With transition-state theory on rev-vdW-DF2//r²SCAN+rVV10 (no better than guessing on published processes), we obtain for the initial uptake of isopropoxodimethylaluminium after the inhibitor bis(dimethylamino)dimethylsilane (100 Pa; a full layer wherever it stays) on W(110) (clean) vs. a-SiO₂ (4.1 OH nm⁻²) (precursor supplied at 10 Pa) (remark: this method missed its lab check on sticking probabilities; first steps on ideal surfaces, not a film's selectivity; one patch of a glass that a learned potential made; the limits are for a further step that takes 1 s or no time; the reference surface relaxed to a lower form; the slab has a lower form; this approach missed its lab check on selectivity; uptake on SiO2 is rough; uptake on W(110) is rough) a lower limit of log10 of the uptake-rate ratio W(110)/SiO₂ at 250 °C of -8.7 and an upper limit of log10 of the uptake rate on W(110) over that on SiO₂ at 250 °C of -6.7.